Calculated properties

According to r²SCAN with semicore states, an O atom (bonded to 4 In at 2.19 to 2.28 Å) in a-In–Ga–Zn–O with cation ratio In:Ga:Zn = 4:1:1 (defect-free, melt-quenched sample 5) (remark: such values missed their lab check; a learned potential made the glass; the sign means little, as η is near 1) has a ¹⁷O quadrupolar coupling constant C_Q of 2.17 MHz.
According to r²SCAN with semicore states, an O atom (bonded to 1 In, 1 Ga and 1 Zn at 1.82 to 2.17 Å) (the lower in coupling of 2 such) in a-In–Ga–Zn–O with cation ratio In:Ga:Zn = 5:1:3 (defect-free, melt-quenched sample 6) (remark: such values missed their lab check; a learned potential made the glass) has a ¹⁷O quadrupolar coupling constant C_Q of 5.43 MHz.
At the r²SCAN with semicore states level, an O atom (bonded to 2 Ga and 1 Zn at 1.85 to 2.02 Å) in amorphous Ga-Zn mixed oxide with a molar Ga-to-Zn ratio of 2:1 (defect-free, melt-quenched sample 4) (remark: such values missed their lab check; a learned potential made the glass) shows a ¹⁷O quadrupolar coupling constant C_Q of 4.78 MHz.
According to LAK on r²SCAN geometries, an O atom (bonded to 2 In and 1 Ga; to 1 In and 2 Ga without the defect; 2.71 Å from the defect) at interstitial H (charge -1; as a hydroxyl; nearest metals Ga at 2.3 Å, Ga at 2.5 Å, Ga at 2.5 Å, Ga at 2.6 Å and In at 3.0 Å) in amorphous In-Ga mixed oxide with a molar In-to-Ga ratio of 1:2 (remark: such values missed their lab check; a learned potential made the glass; metals trap two of the electrons, and in HSE06 such forms are almost never as stable as charge +1; includes a lasting rearrangement of the glass) has a ¹⁷O quadrupolar coupling constant C_Q of 4.73 MHz.
At the LAK on r²SCAN geometries level, an O atom (bonded to 3 In and 1 Zn at 1.99 to 2.31 Å) in a-In–Ga–Zn–O with cation ratio In:Ga:Zn = 2:1:2 (defect-free, melt-quenched sample 6) (remark: such values missed their lab check; a learned potential made the glass) shows a ¹⁷O quadrupolar coupling constant C_Q of 1.72 MHz.
At the LAK on r²SCAN geometries level, an O atom (bonded to 3 Ga; 2.67 Å from the defect) at an O vacancy holding two H (charge 0; as two H on metals; the missing O was bonded to 2 In and 2 Ga; nearest metals Ga at 2.0 Å, Ga at 2.0 Å, In at 2.6 Å, In at 2.6 Å and Ga at 3.5 Å) in amorphous In-Ga mixed oxide with a molar In-to-Ga ratio of 2:1 (remark: such values missed their lab check; a learned potential made the glass) shows a ¹⁷O quadrupolar coupling constant C_Q of 5.03 MHz.
According to HSE06 on r²SCAN geometries, an O atom (bonded to 2 Ga and 2 Zn; to 2 Ga and 1 Zn without the defect; 2.42 Å from the defect) at interstitial H (charge -1; as H on metal; nearest metals Ga at 1.7 Å, Zn at 1.7 Å, Ga at 2.4 Å, In at 2.9 Å and In at 2.9 Å) in amorphous In-Ga-Zn oxide (In:Ga:Zn = 3:2:1) (remark: such values missed their lab check; a learned potential made the glass; usually not the lowest form at this charge; the sign means little, as η is near 1) has a ¹⁷O quadrupolar coupling constant C_Q of 4.01 MHz.
According to LAK on r²SCAN geometries, an O atom (bonded to 4 In; 3.87 Å from the defect) at an O vacancy holding one H (charge -1; as H on metal; the missing O was bonded to 3 In and 1 Zn; nearest metals In at 2.0 Å, Zn at 2.4 Å, In at 2.4 Å, In at 2.5 Å and Zn at 2.9 Å) in a-In–Ga–Zn–O with cation ratio In:Ga:Zn = 2:1:3 (remark: such values missed their lab check; a learned potential made the glass; metals trap two of the electrons, and in HSE06 such forms are almost never as stable as charge +1; includes a lasting rearrangement of the glass) has a ¹⁷O quadrupolar coupling constant C_Q of -1.94 MHz.